Calculated properties

## BiTlK₂Cl₆ (R3)
r2SCAN with spin–orbit coupling results
valence spin splitting: 0.00 meV
valence spin splitting coefficient α: 0.15 eV Å
conduction spin splitting: 98 meV
conduction spin splitting coefficient α: 0.75 eV Å

## Rb3BaMg2Cl9 (P-3m1)
r2SCAN with spin–orbit coupling results
valence spin splitting: 0.00 meV
valence spin splitting coefficient α: 0.00 eV Å
conduction spin splitting: 0.00 meV
conduction spin splitting coefficient α: 0.00 eV Å

## CdXeF₁₀B₂ (P2₁/c)
r2SCAN with spin–orbit coupling results
valence spin splitting: 0.00 meV
valence spin splitting coefficient α: 0.00 eV Å
conduction spin splitting: 0.00 meV
conduction spin splitting coefficient α: 0.00 eV Å

## strontium tellurate (I4₁/a)
r2SCAN with spin–orbit coupling results
valence spin splitting: 0.00 meV
valence spin splitting coefficient α: 0.00 eV Å
conduction spin splitting: 0.00 meV
conduction spin splitting coefficient α: 0.00 eV Å

## BiBa₄AsBr₂ (P2/m)
r2SCAN with spin–orbit coupling results
valence spin splitting: 0.00 meV
valence spin splitting coefficient α: 0.00 eV Å
conduction spin splitting: 0.00 meV
conduction spin splitting coefficient α: 0.00 eV Å

## AgTeF₅ (Pnma)
r2SCAN with spin–orbit coupling results
valence spin splitting: 0.00 meV
valence spin splitting coefficient α: 0.00 eV Å
conduction spin splitting: 0.00 meV
conduction spin splitting coefficient α: 0.00 eV Å

## InNa₂KCl₆ (R3)
r2SCAN with spin–orbit coupling results
valence spin splitting: 26 meV
valence spin splitting coefficient α: 0.11 eV Å
conduction spin splitting: 0.00 meV

## NaRb₂Br₃ (C2/c)
r2SCAN with spin–orbit coupling results
valence spin splitting: 0.00 meV
valence spin splitting coefficient α: 0.00 eV Å
conduction spin splitting: 0.00 meV
conduction spin splitting coefficient α: 0.00 eV Å